## Ti₂Au₄Cd₃ in P3̄m1, no. 164
GGA-PBEsol results
wavenumber of the lowest-lying optical phonon at the Brillouin zone centre (negative if imaginary): 40.91 cm^-1

## Co5Pt2PdNi2 in P4/mmm
MACE-MPA-0 (machine-learned potential) results
wavenumber of the lowest-lying optical phonon at the Brillouin zone centre (negative if imaginary): 55.88 cm^-1

## LaLuPBi in R3m, no. 160
MACE-MPA-0 (machine-learned potential) results
wavenumber of the lowest-lying optical phonon at the Brillouin zone centre (negative if imaginary): 88.41 cm^-1

## SrGeS3 in Pm-3m
DFT-LDA results
wavenumber of the lowest-lying optical phonon at the Brillouin zone centre (negative if imaginary): -82.94 cm^-1

## Na₂BeGeAs₂ in P3m1, no. 156
GGA-PBEsol results
wavenumber of the lowest-lying optical phonon at the Brillouin zone centre (negative if imaginary): 41.41 cm^-1
energy at which optical absorption first reaches 10 per micrometre: 1.691 eV
power reflection coefficient at 589 nm: 43.50 %
n at 589 nm: 4.479
Im(ñ) at 589 nm: 1.299
n at 193 nm: 1.056

## C₈H₁₈N₂O₄ in C2/m, no. 12
r²SCAN+D3(BJ) results
wavenumber of the lowest-lying optical phonon at the Brillouin zone centre (negative if imaginary): -84.96 cm^-1

## C₁₄H₈N₂ in P2₁, no. 4, at 3 GPa
rVV10 results
remark: doubtful: this method may have relaxed the cell to another structure than the given one
wavenumber of the lowest-lying optical phonon at the Brillouin zone centre (negative if imaginary): 36.59 cm^-1

## Sc₂Bi₄O₉ in C2/m, no. 12
MACE-MPA-0 (machine-learned potential) results
wavenumber of the lowest-lying optical phonon at the Brillouin zone centre (negative if imaginary): 35.64 cm^-1

## hcp nickel in P6₃/mmc, no. 194
MEAM (force field) results
wavenumber of the lowest-lying optical phonon at the Brillouin zone centre (negative if imaginary): 158.2 cm^-1

## SrAg2Al3 in P6/mmm
PET-OMat-S (machine-learned potential) results
wavenumber of the lowest-lying optical phonon at the Brillouin zone centre (negative if imaginary): 87.34 cm^-1

## ordered Ba₀.₇₅Ca₀.₂₅Se in P4/mmm, no. 123
GGA-PBEsol results
wavenumber of the lowest-lying optical phonon at the Brillouin zone centre (negative if imaginary): 37.85 cm^-1

## NbPt5Zn2 in I4/mmm
PET-OMAD-S (machine-learned potential) results
wavenumber of the lowest-lying optical phonon at the Brillouin zone centre (negative if imaginary): 83.70 cm^-1